gaseous Ni(dmae)2, name: bis(2-dimethylaminoethoxo)nickel by ωB97M-V//ωB97X-D3(BJ) => Ni 3d share of the extra electron's orbital in the relaxed anion 90 %, O 2p share of the extra electron's orbital in the relaxed anion 8 %, root-mean-square radius of the extra electron's orbital in the relaxed anion 1.0 Å